Simulation summary

At the r2SCAN+D3(BJ)-ATM+SOC level, a neutral P$_{Pt}$ center (site 1 of 4) in tetragonal Ca$_2$HfPt$_7$P$_3$ (space group I$\bar{4}$m2) (26-atom cell, from the pure elements) (remark: doubtful: it includes the strain energy of another functional's geometry) shows a defect formation energy of 2.20 eV.
At the HSE06 level, a neutral V$_{Sr}$ center in tetragonal Sr$_2$CaZn$_3$Sn$_4$ (space group P$\bar{4}$m2) (30-atom cell, from the pure elements) (remark: doubtful: it includes the strain energy of another functional's geometry) shows a defect formation energy of 3.18 eV.
At the TM level, a neutral Si$_{Sn}$ center in trigonal SnGe$_{14}$Si (space group P3m1) (64-atom cell, from the pure elements) (remark: doubtful: it includes the strain energy of another functional's geometry) shows a defect formation energy of -0.09 eV.
At the MS-PBEl level, a neutral Se$_{Pt}$ center (site 2 of 5) in trigonal Pt$_5$S$_2$Se$_3$Te$_5$ (space group P3m1) (60-atom cell, from the pure elements) (remark: doubtful: it includes the strain energy of another functional's geometry) shows a defect formation energy of 1.87 eV.